TaFePt14 (P4/mmm, #123), neutral missing platinum atom (site 3 of 5), 32-atom cell by r²SCAN (remark: doubtful) -> net spin moment of the cell 11.61 μB
CsCdBiBr6 (P312, #149), indium incorporated on the cadmium sublattice, 1 in 6 by AM05 -> net spin moment of the cell 1 μB, largest spin moment on one atom 0.393 μB
CaZn2TeO6 (R3, #146), copper incorporated on the zinc sublattice (site 1 of 2), 1 in 8 by r²SCAN -> net spin moment of the cell 1 μB, largest spin moment on one atom 0.683 μB
La2HfO5 (C2/c, #15), chlorine incorporated on the oxygen sublattice (site 1 of 3), 10% Cl by BLYP -> net spin moment of the cell 1 μB, largest spin moment on one atom 0.222 μB
In5As3S3 (Pm, #6), zinc incorporated on the indium sublattice (next to 4 As), 1 in 15 by DFT-LDA (remark: doubtful) -> net spin moment of the cell 0.004 μB, largest spin moment on one atom 0.001 μB
CaSnO3 (calcium stannate) (R-3, #148), bismuth incorporated on the tin sublattice, 1 in 8 by LAK -> net spin moment of the cell 1 μB, largest spin moment on one atom 0.162 μB
β-bismuth tantalate, hafnium incorporated on the tantalum sublattice (site 2 of 2), 1 in 4 by GGA-PBEsol (remark: doubtful: the moment doesn't fit the electron count, so bands are partly filled on this k-mesh) -> net spin moment of the cell 0.845 μB, largest spin moment on one atom 0.146 μB
Ta2W2Se7Te (Pm, #6), iron incorporated on the tantalum sublattice (next to 5 Se and 1 Te), 1 in 4 by DFT-LDA (remark: doubtful) -> net spin moment of the cell 0.654 μB
ZrNb2MoS8 (P3m1), neutral S vacancy (site 6 of 8), 36-atom cell by rVV10 -> net spin moment of the cell 1.562 μB, largest spin moment on one atom 0.353 μB
In6P4AsSb (P3m1, #156), neutral antisite antimony on the indium sublattice (site 5 of 6), 36-atom cell by GGA-PBEsol (remark: doubtful) -> net spin moment of the cell 0.129 μB, largest spin moment on one atom 0.023 μB
Ga2Al4P3Sb3 (P-4m2, #115), neutral missing aluminum atom (site 1 of 2), 24-atom cell by SCAN+rVV10 (remark: doubtful: the moment doesn't fit the electron count, so bands are partly filled on this k-mesh) -> net spin moment of the cell 0.704 μB, largest spin moment on one atom 0.074 μB
MgZn3Sn2O8 (C2/m, #12), nitrogen incorporated on the oxygen sublattice (next to 1 Mg, 2 Sn and 1 Zn), 1 in 16 by r²SCAN -> net spin moment of the cell 1 μB, largest spin moment on one atom 0.673 μB